DFT results

When Os substituting for Zr (Os_Zr) in monoclinic ZrO₂ (charge +1, spin 3/2, about C1 symmetry, nucleus: Zr with 7 O at 2.04 to 2.25 Å, 3.22 Å from the atom with the most spin) is calculated with HSE06 hybrid DFT (remark: hardly checked against measurements for such a metal; the isotropic part is numerically unsure by about 3 MHz; the isotropic part lacks core polarization), the ⁹¹Zr principal hyperfine coupling constant of smallest magnitude is -6.30 MHz, the ⁹¹Zr hyperfine interaction tensor eigenvalue of second-largest magnitude is -6.82 MHz and the ⁹¹Zr hyperfine interaction tensor eigenvalue of greatest magnitude is -9.07 MHz. We ran HSE06 hybrid DFT on a Ta–Sr defect pair (Ta_Hf–Sr_Hf) in HfZrO₄ in Pc (polar orthorhombic phase, Hf and Zr in alternate (001) planes, charge 0, spin 1/2, about C1 symmetry, nucleus: Zr with 7 O at 2.03 to 2.29 Å, 4.01 Å from the atom with the most spin) (remark: this charge is never the stable one; the isotropic part is numerically unsure by about 3 MHz; the isotropic part lacks core polarization) and found that its ⁹¹Zr principal hyperfine coupling constant of smallest magnitude is -10.7 MHz, its ⁹¹Zr hyperfine interaction tensor eigenvalue of second-largest magnitude is -10.9 MHz and its ⁹¹Zr hyperfine interaction tensor eigenvalue of greatest magnitude is -26.2 MHz.